compound; symmetry; functional; remark; E_f [eV per atom]
Sc₂InN₃; No. 71; SCAN; doubtful: it includes the strain energy of another functional's geometry; -1.42